First-principles data

- ordered PdSe0.25S0.75 (P-1): PBEsol energy of mixing from PdSe and PdS in the P42/m structure 2.930 meV/atom